LaScBr4Cl2 [Pm], under uniaxial strain of +1.5% in the [001] direction, other dimensions fixed / r²SCAN / average nearest-neighbor distance: 2.790 Å / distance from lanthanum to the closest atom in its first coordination shell: 2.807 Å / longest La bond length in the first coordination shell: 3.591 Å
HgF [I4/mmm] / HSE06@PBE / calculated direct gap Eg,dir: 3.414 eV
HfZr3O8 [Pmmm], at 9 GPa / optB88-vdW / conduction-band effective mass: 0.80 m0
ordered InTe0.5Se0.5, two-dimensional structure, +2% equibiaxial in-plane strain / r²SCAN / VBM depth below vacuum: 5.45 eV
LiAlO2 [P41212], under biaxial strain of -1.6% in the (001) plane / PBE0@PBE / calculated bandgap energy: 7.31 eV
PbO-type FeTe / LDA / D(E) averaged from about 0.2 eV below to about 0.2 eV above EF: 0.671 states/eV per atom / average Fermi velocity: 3.292 10⁵ m/s / spin polarisation near the Fermi level: 29.99 % / maximum local spin moment: 2.352 μB [experimental value: ordered moment 2.3 μB (for Fe, approximate)]
Al6P5As [P3m1], under biaxial strain of -1% in the (0001) plane / HSE06@PBE / calculated bandgap energy: 1.86 eV
TaNbO5 [P2/m], under biaxial strain of +2.25% in the (001) plane / GGA-PBE / E_strain: 2.394 meV atom⁻¹ / average of the two in-plane principal stresses (tension taken as positive): 1.155 GPa